Computed values

| Crystal | System | Method | Remark | Result |
|---|---|---|---|---|
| F/Rh(110) | 1.6 fluorine atoms per square nanometre, energetically most favourable site | r2SCAN+rVV10 on rescaled rev-vdW-DF2 geometries | the same calculation in rev-vdW-DF2 missed its lab check on pure metals | energy of HF(g) → adsorbed F + ½ H₂(g), negative if exothermic -0.37 eV |
| F/Ru(10-10) | 1.4 fluorine atoms per square nanometre, energetically most favourable site | r2SCAN+rVV10 on rescaled rev-vdW-DF2 geometries | the same calculation in rev-vdW-DF2 missed its lab check on pure metals | energy of HF(g) → adsorbed F + ½ H₂(g), negative if exothermic -0.81 eV |
| atomic C on the TiN(100) surface | 1.4 carbon atoms per square nanometre, energetically most favourable site | rev-vdW-DF2 | this method missed its lab check on pure metals; run without spin, though it may be magnetic | C adatom binding energy (gas reference: CH₄ − 2 H₂, exothermic negative) 3.37 eV |
| atomic H on the Si-terminated hexagonal MoSi2(10-11) surface | 1.4 hydrogen atoms per square nanometre, energetically most favourable site | r2SCAN+rVV10 on rescaled rev-vdW-DF2 geometries | the same calculation in rev-vdW-DF2 missed its lab check on pure metals | ΔE_H = E(H*) − E(*) − ½ E(H₂, gas) -0.55 eV |
| N adsorbed on Sc-terminated ScSi(010) | b > a > c, N at 1.7 atoms nm⁻², global-minimum site | r2SCAN+rVV10 on rescaled rev-vdW-DF2 geometries | the same calculation in rev-vdW-DF2 missed its lab check on pure metals; run without spin, though it may be magnetic | nitrogen adsorption energy ΔE_ads referenced to NH₃(g) − 3/2 H₂(g) (negative values are exothermic) 0.09 eV |
| clean GaAs(001)-β2(2×4) | reaction InCl(g) → InCl* (adsorption of a growth species), 2.55 nm² cell | RPBE//r2SCAN+rVV10 | not checked against measurements | adsorption energy (negative values indicate binding) -0.52 eV |
| one Ne atom on free-standing monolayer h-BN with a triangular 16-atom hole (ten B and six N) whose 12 rim atoms are replaced by O | the relaxed defect's two sides differ, and one is called the upper | rev-vdW-DF2 on r2SCAN+rVV10 geometries | r2SCAN+rVV10 missed its lab check on the few such cases measured | E_ads,phys (upper side, < 0 if bound) -0.034 eV |
| atomic B on the Al-terminated NiAl(100) surface | 1.5 B atoms/nm², most stable site | RPBE on rescaled rev-vdW-DF2 geometries | the same calculation in rev-vdW-DF2 missed its lab check on pure metals; the clean slab may be magnetic | boron adsorption energy ΔE_ads referenced to BH₃(g) − 3/2 H₂(g) (negative values are exothermic) -0.93 eV |
| β phase of the c(4×4) reconstruction of clean AlAs(001) | reaction GaCH3(g) → GaCH3* (adsorption of a growth species), slab area 1.28 nm² per cell | HSE06-D3(BJ)//r2SCAN+rVV10 | not checked against measurements; a bond of the slab itself opens | adsorption energy, negative when bound -2.21 eV |
| S/Nb(110) | 1.6 sulfur atoms per square nanometre, energetically most favourable site | RPBE on rescaled rev-vdW-DF2 geometries | the same calculation in rev-vdW-DF2 missed its lab check on pure metals | ΔE_ads for H₂S(g) + * → S* + H₂(g) (negative if exothermic) -2.90 eV |
| atomic N adsorbate on the CoSi (100) facet terminated by both Co and Si | 1.3 nitrogen atoms per square nanometre, energetically most favourable site | RPBE on rescaled rev-vdW-DF2 geometries | the same calculation in rev-vdW-DF2 missed its lab check on pure metals; the clean slab may be magnetic | nitrogen adsorption energy ΔE_ads referenced to NH₃(g) − 3/2 H₂(g) (negative values are exothermic) 1.16 eV |
| atomic C adsorbate on the NiSi (010) facet terminated by both Ni and Si | axis order b < a < c, 1.7 nm⁻² of C, ground-state site | RPBE on rescaled rev-vdW-DF2 geometries | the same calculation in rev-vdW-DF2 missed its lab check on pure metals | C adatom binding energy (gas reference: CH₄ − 2 H₂, exothermic negative) 2.08 eV |